When Y5GeTe4 (I4/m, No. 87) is calculated with LDA, the N(E) within ~0.2 eV of E_F is 0.518 states/eV per atom. We ran r2SCAN+SOC on YScPt2(110) (Fm-3m, No. 225) (4.8 Å film) (remark: doubtful) and found that its N(E) within ~0.2 eV of E_F is 0.720 states/eV per atom. We ran BEEF-vdW on SrAg2Zn2(100) (P4/nmm, No. 129) (8.9 Å film) (remark: doubtful) and found that its N(E) within ~0.2 eV of E_F is 0.484 states/eV per atom. When PtSbAs(110) (P21/c, No. 14) (8.8 Å film) is calculated with PBEsol, the N(E) within ~0.2 eV of E_F is 0.370 states/eV per atom. When NpOSe(100) (P4/nmm, No. 129) (7.6 Å film) is calculated with PBEsol (remark: doubtful), the N(E) within ~0.2 eV of E_F is 2.022 states/eV per atom and the spin polarisation near the Fermi level is 100 %. When the (100) surface of SrPt2CuGa (I-4m2) (6.3 Å film) is calculated with HISS (remark: doubtful), the N(E) within ~0.2 eV of E_F is 0.226 states/eV per atom. We ran BLYP on D019 WIr3 (remark: doubtful) and found that its N(E) within ~0.2 eV of E_F is 0.542 states/eV per atom. When a (100) thin film of Rh5Ge3 (about 14 Å thick, with Pd for the outermost Rh) is calculated with optPBE-vdW, the N(E) within ~0.2 eV of E_F is 0.588 states/eV per atom.